rev-vdW-DF2 gives c-C(CH2CH2)CH(O)CHCHCHCH/Ru(10-11) (remark: this method missed its lab check) a ΔEf (vs. CH4(g), H2O(g), H2(g)) of 5.55 eV. r2SCAN+rVV10//rev-vdW-DF2 gives SiF adsorbed on the Si/Ti-terminated Ti5Si3(0001) surface (remark: the same calculation in rev-vdW-DF2 missed its lab check; run without spin, with rev-vdW-DF2's change with spin added; the program warned about an electronic state) a ΔEf (vs. HF(g), SiH4(g), H2(g)) of -1.83 eV. r2SCAN+rVV10//rev-vdW-DF2 gives Ti(N(CH3)2)2Cl adsorbed on Al-terminated Al3Ti(110) (remark: the same calculation in rev-vdW-DF2 missed its lab check) an energy of formation from Ti(s), CH4(g), NH3(g), HCl(g) and H2(g) of -0.36 eV. HISS gives F_i in a-In-Ga-Zn-O (In:Ga:Zn = 2:1:1) (fluoride when the charge is -1, F bridging Zn, Zn and In at 2.10, 2.19 and 2.26 Å respectively, Fermi level at the CB minimum, μ_F taken from ½F2) (remark: a learned potential made the glass; not checked against measurements; one site in one model) an energy of formation for charge state -1 of -3.72 eV. RPBE//rev-vdW-DF2 predicts that SiClI2* on TiSi2(131) (C54 phase, Si/Ti termination, cell with a < b < c) (remark: the same calculation in rev-vdW-DF2 missed its lab check; some starts fell apart, so it may be short-lived) has a formation energy with HCl(g), SiH4(g), HI(g) and H2(g) as reference species of -3.33 eV. RPBE//rev-vdW-DF2 gives adsorbed SiClF on the Si-terminated (011) facet of IrSi (axes chosen so that b < a < c) (remark: the same calculation in rev-vdW-DF2 missed its lab check) a formation energy with HF(g), SiH4(g), HCl(g) and H2(g) as reference species of -2.78 eV. HSE06 (relaxed in HSE06) predicts that Cl on O's site in amorphous Ga-Zn oxide (Ga:Zn = 2:1) (at an O site originally bonded to Ga at 1.82 Å, Ga at 1.84 Å, Zn at 1.95 Å, Fermi level at the conduction band minimum, against ½Cl2 and ½O2) (remark: a learned potential made the glass; not checked against measurements; one site in one model; includes a lasting rearrangement of the glass) has an energy of formation for charge state +1 of 2.99 eV and an energy of formation for charge state -1 of 3.72 eV. HISS predicts that interstitial H near the interface of nitrided SiO2 on 4H-SiC(11-20) (5.5 Å into the amorphous SiO2 from interface 1, bonded to 1 O at charge +1, bonded to 1 Si at charge -1, Fermi level at the VBM of 4H-SiC, against H2 molecules) (remark: one site in one model; not checked against measurements) has a formation energy for a defect charge of 0 of 2.26 eV.